Crystal, Symmetry, Functional, Theoretical DD-RSH-CAM minimum direct gap minus fundamental gap [eV]
LaY2BiTa2O12, P2/c, DD-RSH-CAM with spin-orbit coupling, 0.00
YScO3, R3c, DD-RSH-CAM with spin-orbit coupling, 0.00